[r²SCAN] Y2Ir3AuGa4 [P-4m2]: states at Fermi level with spin-orbit coupling = 0.49 per eV per atom